A N–Hf defect pair (NO–HfZr) in monoclinic ZrO$_2$ (charge +2, spin 1/2, on the O site with 3 Zr at a mean 2.09 Å, about C1 symmetry) was studied in DD-PBE0 on HSE06 geometries, where its net spin on all the Hf atoms equals 0.00 electrons, its net spin on all the N atoms equals 0.77 electrons, its net spin on all the O atoms equals 0.23 electrons and its net spin on all the Zr atoms equals 0.01 electrons. a Si vacancy with added H near the interface of nitrided SiO2 on 4H-SiC(11-20) (2.2 Å into the 4H-SiC from interface 1) was studied in HSE06 (remark: one site in one model; not checked against measurements), where its binding energy (positive if bound) relative to a free H atom (charge -2 before and after) equals 4.40 eV. the pre-reaction complex of the gas-phase protolysis HfF$_4$ + PH$_3$ → Hf(PH$_2$)F$_3$ + HF (singlet) was studied in ωB97X-D3(BJ), where its H-F distance (bond that the reaction forms) equals 3.56 Å and its H-F Mayer bond order (bond that the reaction forms) equals 0.00. The band of the skeletal bend at CH bonded to two C and Ru (mixed with the bend of CH bonded to two C and Ru; skeletal bend at Ru bonded to five C and four Mo; the higher in wavenumber of 2 such; 2 modes per cell) at the reacting site after the step RuCp2 → Ru(C5H5)* + C5H5* on pristine Mo(110) slab (1.1 nm² cell) was studied in r2SCAN+rVV10 (remark: the product may have lower forms), where its share of the named motion in the band equals 55 %. Within HISS, Hf on Si's site near the interface of HfO2 on Si(001) (1.3 Å into the Si from interface 2, the lower (001) face of Si against HfO2, at a site bonded to 4 Si) (remark: one site in one model; includes a wider rearrangement of the stack) is found to have an effective correlation energy U (charge -1) of -0.10 eV. The reaction Hf* + 4 F* + CH4(g) → Hf vacancy + HfF3(CH3)(g) + HF(g) at a top Hf atom (originally bonded to 6 F) on HfF$_4$($\bar{1}$11) (1.78 nm² cell) was studied in r2SCAN+rVV10 (remark: this method missed its lab check on which materials etch), where its overall reaction energy per atom removed equals 5.24 eV. A N–As defect pair (N$_{i}$–As$_{Si}$) in diamond cubic Si (space group Fd$\bar{3}$m) (net spin 1 μB at charge +1 and 0 μB at charge 0) was studied in DD-r2SCAN (remark: one charge is never the lowest (negative U)), where its mass-weighted displacement ΔQ between the charge states (+1/0) equals 2.34 amu^½ Å and its largest displacement of an atom between the charge states (+1/0) equals 0.16 Å. the aqueous Ga(OH)$_2$(H$_2$O)-PH$_2$ + H$_3$PO$_4$ reaction (Ga–P cleavage, GaP cluster model) (6 further explicit waters, etchant at 1 mol/L, a path on which the metal first binds the new group) was studied in LC-ωPBE-D3(BJ)/SMD//B3LYP-D4 (remark: this method missed its lab check; the metal has fewer neighbors than in many solids, so may react far more easily than its film; the metal may hold too few waters; ωB97M-V's barriers on metals are below measured ones), where its Gibbs energy barrier at 25 °C (largest rise from the reactants or any minimum reached first) equals 51.9 kJ/mol and its log10 of the Eyring rate per bond in s⁻¹ (25 °C, 1 mol/L of etchant) equals 3.7. an adlayer of RhCp on Rh(100) (1.82 nm² cell) was studied in r2SCAN+rVV10//rev-vdW-DF2 (remark: not checked against measurements), where its mean formation energy per adsorbate (0.6 per nm², against Rh(s), CH4(g) and H2(g)) equals 4.83 eV, its mean formation energy per adsorbate (1.1 per nm², against Rh(s), CH4(g) and H2(g)) equals 4.91 eV, its mean formation energy per adsorbate (1.7 per nm², against Rh(s), CH4(g) and H2(g)) equals 4.83 eV, its mean formation energy per adsorbate (2.8 per nm², against Rh(s), CH4(g) and H2(g)) equals 4.98 eV, its mean formation energy per adsorbate (3.3 per nm², against Rh(s), CH4(g) and H2(g)) equals 5.01 eV and its mean formation energy per adsorbate (3.9 per nm², against Rh(s), CH4(g) and H2(g)) equals 5.16 eV. interstitial H near the interface of SiO$_2$ on Si$_{0.75}$Ge$_{0.25}$(110) strained to Si (0.2 Å into the Si0.75Ge0.25 from interface 1, bonded to 1 Si at charge +1, bonded to 1 Si at charge -1) was studied in HISS (remark: one site in one model; its rebonding leaves an atom further out short of a bond; its depth differs with its charge; the same calculation in HSE06 missed its lab check), where its transition level above valence band of Si0.75Ge0.25 (+1/-1) equals 0.88 eV. The reaction Ge-Se + HBr → Ge-Br + H-Se of one molecule with one Ge-Se bond in glassy GeSe$_2$ (lowest found in a search over such bonds) was studied in rev-vdW-DF2 on r2SCAN+rVV10 geometries (remark: barely checked against measurements; a learned potential made the glass; probably about 0.2 eV too low, to judge by coupled cluster on molecules), where its transition-state energy (relative to the free gas and the empty glass) equals 0.01 eV. Within DD-RSH-CAM, a Na atom occupying an In lattice site (NaIn) in AlInP$_2$ (space group P$\bar{4}$m2) is found to have a distance from the Na atom to its nearest neighbour, P (charge -2) of 2.61 Å and a displacement of the Na atom from the lattice site (charge -2) of 0.01 Å. A P atom occupying an O lattice site (PO) in wurtzite ZnO (net spin 0 μB at charge +1 and 1 μB at charge 0) was studied in HSE06 (remark: one charge is never the lowest (negative U); a lower electronic state was found; such energies were too low in their lab check), where its vertical photoionization energy (electron release from charge 0) equals 2.48 eV and its vertical emission energy if radiative (hole capture at charge 0) equals 0.06 eV. A Mg–C defect pair (MgB–CB) in hexagonal BN (at the measured lattice, charge +1, spin 1/2, about C1 symmetry, nucleus: N with 2 B at 1.42 to 1.43 Å and 1 Mg at 1.97 Å, with the most spin) was studied in DD-PBE0 on HSE06 geometries, where its isotropic ¹⁴N hyperfine coupling a equals 45.8 MHz, its axial ¹⁴N hyperfine coupling b (A∥ = a + 2b) equals 29.7 MHz, its quadrupole coupling eQVzz/h of ¹⁴N equals 3.28 MHz and its net spin on the atom (in its Voronoi cell) equals 0.574 electrons. the reaction IrCp(CO)2* → IrCp(CO)* + CO* on Ir(211) precovered with 5.5 H per nm² (1.82 nm² cell) was studied in optB88-vdW//rev-vdW-DF2 (remark: the same calculation in rev-vdW-DF2 missed its lab check on clean surfaces' barriers), where its energy of the transition state relative to the gas-phase reactant equals -3.35 eV and its energy of the transition state less that on the clean surface, both relative to the gas equals 1.31 eV. Within rev-vdW-DF2//r2SCAN+rVV10, the reaction O-Ti(C5H5)(NMe2)2* + NH3 → O-Ti(C5H5)(NH2)(NMe2)* + HNMe2 (co-reactant's ligand exchange; following O-H* + TiCp(NMe2)3 → O-Ti(C5H5)(NMe2)2* + HNMe2; the grafted Ti is bonded to one O of the surface) on α-cristobalite SiO2(101) with 4.9 single silanols per nm² (1.63 nm² cell) (remark: r2SCAN+rVV10 missed its lab check on barriers; a higher saddle may lie on the way) is found to have an activation barrier (from the adsorbed state) of 0.93 eV, a transition-state energy (relative to the separated reactants) of 0.21 eV, a reverse barrier (from an intermediate) of 0.34 eV and an overall barrier (largest rise from any state to a later one, desorption included) of 0.96 eV. Within r2SCAN, a S–B defect pair (SC–BC) in 4H-SiC (space group P6$_3$mc) (4H polytype, charge -1, on the C site with 4 Si at 1.88 to 1.90 Å and the C site with 4 Si at 1.89 Å) (remark: such values missed their lab check) is found to have an initial-state C 1s binding-energy shift from the perfect crystal (one atom 3.4 Å from the defect's centre) of -0.36 eV, an initial-state C 1s binding-energy shift from the perfect crystal (one atom 3.9 Å from the defect's centre) of -0.04 eV, an initial-state C 1s binding-energy shift from the perfect crystal (mean over 3 atoms 4.1 Å from the defect's centre) of -0.38 eV, an initial-state C 1s binding-energy shift from the perfect crystal (one atom 4.5 Å from the defect's centre) of -0.39 eV, an initial-state C 1s binding-energy shift from the perfect crystal (one atom 4.7 Å from the defect's centre) of -0.35 eV and an initial-state C 1s binding-energy shift from the perfect crystal (one atom 5.6 Å from the defect's centre) of -0.45 eV. Al on Y's site next to interstitial H in cubic Y2O3 (space group Ia-3) (charge 0, spin 1/2, on the Y site with 6 O at a mean 2.28 Å, about C1 symmetry, nucleus: Y with 6 O at 2.20 to 2.46 Å, 3.97 Å from the atom with the most spin) was studied in HSE06 (remark: this charge is never the stable one), where its net spin on the atom (in its Voronoi cell) equals 0.010 electrons, its net s spin on the atom (in its PAW sphere) equals 0.003 electrons, its net p spin on the atom (in its PAW sphere) equals 0.012 electrons, its net d spin on the atom (in its PAW sphere) equals 0.009 electrons and its net f spin on the atom (in its PAW sphere) equals 0.003 electrons. A C atom (bonded to 3 H and C; one of 3 alike) of intact adsorbed (2,4-dimethylpentadienyl)(ethylcyclopentadienyl)ruthenium on O-precovered Ru(0001) (0.25 ML, hcp sites, 2×2) (coverage 0.99 per nm²) was studied in r2SCAN ΔSCF on r2SCAN+rVV10 geometries (remark: not checked against measurements), where its initial-state part of the C 1s shift (relative to C bonded to 3 H and C in gaseous Ru(EtCp)(dmpd), C-C 1.50 Å, after adding the adsorbate-free surface's work function) equals 1.55 eV. An O atom (in C5HF6O2; bonded to C; accepting an H bond from O) of reacted hexafluoroacetylacetone (enol) (split into C5HF6O2 (on Hf) and H (on O)) on aminated m-HfO$_2$(001) with 3.8 bridging NH$_2$/nm² and 3.8 bridging OH/nm² (coverage 0.95 per nm²) was studied in r2SCAN on r2SCAN+rVV10 geometries (remark: the surface is metastable, as it has a lower form; other products may be lower), where its Bader charge of O (ground state) equals -1.18 e, its Bader charge of O (with the core hole, counting its charge) equals -0.71 e and its adsorbate's gain of Bader electrons with the core hole (which overstates the charge transfer) equals 0.15. A Zn atom (bonded to 4 O; 2.92 Å from the defect) at an O vacancy holding one H (charge -1; as H on metal; the missing O was bonded to 4 Zn; nearest metals Zn at 1.7 Å, Zn at 1.7 Å, Zn at 1.9 Å, Zn at 2.3 Å and Zn at 3.2 Å) in amorphous oxide of In and Zn in the atomic ratio 1:2 was studied in LAK on r2SCAN geometries (remark: such values missed their lab check; a learned potential made the glass; it may ionize in a larger cell; metals trap two of the electrons, and in HSE06 such forms are almost never as stable as charge +1), where its quadrupole coupling C_Q of ⁶⁷Zn equals 30.4 MHz. a free-standing (011) slab of polar orthorhombic (Pca21) Hf$_{0.5}$Zr$_{0.5}$O$_2$ with 8 cation layers (polar axis c, Hf and Zr in alternate planes, with 2 H2O taken up on each face and 1 × (H⁺ taken off on the positive face and H⁺ added on the negative face) per 37 Å² cell) was studied in r2SCAN+rVV10 (remark: not checked against measurements; the bare film is only metastable), where its energy change from the bare film (per cell, taking up H2O, negative if favorable) equals -7.570 eV. A metal with a share of the trapped electrons at interstitial H (charge -1; with two electrons trapped on metals) in amorphous oxide with a metal composition of In:Ga:Zn = 5:1:3 was studied in r2SCAN (remark: such values missed their lab check, which had only other elements; a learned potential made the glass; most sites may ionize in a larger cell; some sites aren't minima in HSE06; most sites include a lasting rearrangement of the glass; most sites are probably less stable than at charge +1), where its size of the quadrupole coupling C_Q of ¹¹⁵In (mean over the 7 sites where it's bonded to 5 O) equals 202 MHz. A vanadium atom occupying an Al lattice site in sapphire (Al$_2$O$_3$) (charge -1, spin 3/2, about C3 symmetry, nucleus: Al with 6 O at 1.88 to 1.96 Å, 2.63 Å from the atom with the most spin) was studied in HSE06 (remark: the isotropic part lacks core polarization), where its isotropic ²⁷Al hyperfine coupling a equals -1.98 MHz and its axial ²⁷Al hyperfine coupling b (A∥ = a + 2b) equals 0.99 MHz.